{"formula": "CHf₃N₂", "sg": "Immm, orthorhombic", "xc": "HSE06", "formation energy [eV atom⁻¹]": -1.60}
{"formula": "N₃TiZr₂", "sg": "P6₃/mmc, hexagonal", "xc": "HSE06", "remark": "doubtful: it includes the strain energy of another functional's geometry", "formation energy [eV atom⁻¹]": -1.63}
{"formula": "MnPd5", "sg": "Cmmm", "xc": "LDA", "formation energy [eV atom⁻¹]": -0.06}
{"formula": "Ca₂Hf₂O₇Sr", "sg": "I4/mmm, tetragonal", "xc": "r2SCAN", "formation energy [eV atom⁻¹]": -3.48}
{"formula": "Zr₂Si (dizirconium silicide)", "sg": "I4/mcm, tetragonal", "xc": "PET-OMat-S (machine-learned potential)", "formation energy [eV atom⁻¹]": -0.79, "measured": "formation enthalpy -210 kJ/mol (298 K)"}
{"formula": "HfTi₂Zn", "sg": "P4/mmm, tetragonal", "xc": "rev-vdW-DF2", "formation energy [eV atom⁻¹]": -0.12}
{"formula": "Al₂BrI", "sg": "C2/m, monoclinic", "xc": "PET-OMat-S+D3(BJ) (machine-learned potential)", "formation energy [eV atom⁻¹]": -0.52}
{"formula": "AgPt₂SnSr", "sg": "I4̄m2, tetragonal", "xc": "optB88-vdW", "formation energy [eV atom⁻¹]": -0.62}
{"formula": "In2GaAlP3Bi", "sg": "Cm", "xc": "PBEsol", "formation energy [eV atom⁻¹]": -0.15}
{"formula": "Bi₂Cs₂Ga₂O", "sg": "C2/m, monoclinic", "xc": "r2SCAN+rVV10", "formation energy [eV atom⁻¹]": -0.81}
{"formula": "BiCdSbTe", "sg": "R3m, rhombohedral", "xc": "PET-OMat-S (machine-learned potential)", "formation energy [eV atom⁻¹]": -0.11}
{"formula": "Be₂Pb₄S₃Se₃", "sg": "C2/m, monoclinic", "xc": "rVV10", "remark": "doubtful: it includes the strain energy of another functional's geometry", "formation energy [eV atom⁻¹]": -0.53}
{"formula": "CuLaLu₂", "sg": "P4mm, tetragonal", "xc": "WC", "formation energy [eV atom⁻¹]": -0.01}
{"formula": "Ca3Ga3Si2TaO14", "sg": "P321", "xc": "BEEF-vdW", "formation energy [eV atom⁻¹]": -2.72}
{"formula": "Cr2MoMn", "sg": "R-3m", "xc": "AM05", "remark": "doubtful: it includes the strain energy of another functional's geometry", "formation energy [eV atom⁻¹]": 0.10}
{"formula": "TiAl", "sg": "Pnma", "xc": "PET-OMAD-S (machine-learned potential)", "formation energy [eV atom⁻¹]": -0.37, "measured": "TiAl (P4/mmm): formation enthalpy -75 kJ/mol, or -0.389 eV/atom (298 K)"}